DFT results

With optB88-vdW//r2SCAN+rVV10, we obtain for the reaction InMe3 → InMe2* + Me* (InMe3 = trimethylindium) at a full inhibitor layer of butanethiol (bound by BuSH → C4H9S* + ½ H2; 5.6 per nm²), less one molecule per cell, on clean (100)-oriented TiN surface (1.78 nm² supercell) (remark: not checked against measurements; other bonds change too; the inhibitors move aside, over an unknown barrier; the reference layer relaxed to a lower form) a reaction energy (from the separated reactants to the adsorbed products) of 0.16 eV. With optB88-vdW//r2SCAN+rVV10, we obtain for the reaction Mo(NMe2)3* + H2 → MoH(NMe2)2* + HNMe2 on amorphous MoO3 with 4.1 OH per nm² (a model of molybdenum's native oxide), carrying the product of O-H* + Mo(NMe2)4 → O-Mo(NMe2)3* + HNMe2 (1.46 nm² cell) (remark: not checked against measurements; its electronic state is in doubt; one patch of a glass that a learned potential made; the precursor's own reaction is doubtful) a reaction energy (from the separated reactants to the adsorbed products) of -0.09 eV. With r2SCAN+rVV10, we obtain for the reaction RuCpEt(CO)2 → C9H9O2Ru* + H* (by C-H scission; RuCpEt(CO)2 = dicarbonyl(cyclopentadienyl)(ethyl)ruthenium) on disordered RuO2 layer on Ru(0001), with 3.8 OH per nm² (a model of ruthenium's native oxide) (1.57 nm² cell) (remark: not checked against measurements; one patch of a glass that a learned potential made) a reaction energy (from the separated reactants to the adsorbed products) of -1.74 eV. With rev-vdW-DF2//r2SCAN+rVV10, we obtain for the reaction SiCl4 → SiCl3* + Cl* on amorphous HfO2 with 6.7 OH per 100 Å² of surface (1.19 nm² supercell) (remark: not checked against measurements; one patch of a glass that a learned potential made) a reaction energy (from the separated reactants to the adsorbed products) of -0.99 eV. With r2SCAN+rVV10, we obtain for the reaction Ru(dmbd)(CO)2* + H2 → Ru(dmbd)(CO)2(H2) (which leaves the surface) on wurtzite CoO(0001) with 5.7 bridging OH per nm² (a model of cobalt's native oxide), carrying the product of Ru(dmbd)(CO)3 → Ru(dmbd)(CO)2* + CO (1.40 nm² supercell) (remark: not checked against measurements; other bonds change too) a reaction energy (from the separated reactants to the adsorbed products) of 0.15 eV, a reaction energy (from the separated reactants to the separated products) of 1.63 eV and a desorption energy of the gaseous product of 1.48 eV. Calculations on the reaction [C6H6N]* + SiH(NMe2)3 → NMe2* + [C6H6N]SiH(NMe2)2 (SiH(NMe2)3 = tris(dimethylamino)silane) at a full inhibitor layer of aniline (bound by aniline → C6H6N* + ½ H2; 5.4 per nm²) on clean Cu(111) (1.48 nm² supercell) with optB88-vdW//r2SCAN+rVV10 (remark: not checked against measurements; a surface atom is drawn up, over an unknown barrier) yield a reaction energy (from the separated reactants to the adsorbed products) of 0.56 eV and a reaction energy (from the separated reactants to the separated products) of 1.55 eV. With rev-vdW-DF2//r2SCAN+rVV10, we obtain for the reaction LaCp3 → C15H14La* + H* (by C-H scission; LaCp3 = tris(cyclopentadienyl)lanthanum) at a full inhibitor layer of (dimethylamino)trimethylsilane (bound by SiMe3(NMe2) → SiC5H14N* + ½ H2; 2.0 per nm²), less one molecule per cell, on clean W(110) (1.48 nm² supercell) (remark: not checked against measurements) a reaction energy (from the separated reactants to the adsorbed products) of -2.98 eV. Calculations on the reaction Ru(chd)(CO)2* + H2 → Ru(chd)(CO)2(H2) (which leaves the surface) on AlN(0001), with NH2 on three in four of the top Al atoms and NH3 on the rest, carrying the product of Ru(chd)(CO)3 → Ru(chd)(CO)2* + CO (1.00 nm² cell) with optB88-vdW//r2SCAN+rVV10 (remark: not checked against measurements; the polar slab has an unscreened field; the surface rearranged as it relaxed) yield a reaction energy (from the separated reactants to the separated products) of -0.25 eV. With optB88-vdW//r2SCAN+rVV10, we obtain for the reaction Mo(PhEt)2 → C16H19Mo* + H* (by C-H scission; Mo(PhEt)2 = bis(ethylbenzene)molybdenum) on bare Co(0001) (1.47 nm² cell) (remark: not checked against measurements; a structure isn't fully relaxed) a reaction energy (from the separated reactants to the adsorbed products, with the surface annealed) of -2.01 eV. Calculations on the reaction [O]* + Mo(cht)(CO)3 → [O]Mo(cht)(CO)2* + CO (Mo(cht)(CO)3 = tricarbonyl(cycloheptatriene)molybdenum) at a full inhibitor layer of acetic acid (bound by AcOH → C2H3O* + O* + ½ H2; 3.9 per nm²) on clean Mo(110) (1.54 nm² supercell) with r2SCAN+rVV10 (remark: not checked against measurements) yield a reaction energy (from the separated reactants to the separated products) of 0.95 eV. Calculations on the reaction Mn(EtCp)2 → C14H17Mn* + H* (by C-H scission; Mn(EtCp)2 = bis(ethylcyclopentadienyl)manganese) on clean Ru(0001) (1.01 nm² supercell) with optB88-vdW//r2SCAN+rVV10 (remark: not checked against measurements; other bonds change too; the gas's spin state is unsure) yield a reaction energy (from the separated reactants to the adsorbed products, with the surface annealed) of -4.54 eV. Calculations on the reaction N-H* + Hf(NEtMe)4 → N-Hf(NEtMe)3* + HNEtMe (Hf(NEtMe)4 = tetrakis(ethylmethylamido)hafnium) on a-Si3N4 surface at coverages of 4.3 nm⁻² for F and 4.3 nm⁻² for NH (1.16 nm² supercell) with rev-vdW-DF2//r2SCAN+rVV10 (remark: not checked against measurements; its edge-sharing tetrahedra may be unusually reactive; one patch of a glass that a learned potential made; the slab has a lower form) yield a reaction energy (from the separated reactants to the adsorbed products) of -1.39 eV, a reaction energy (from the separated reactants to the separated products) of -0.95 eV and a desorption energy of the gaseous product of 0.44 eV.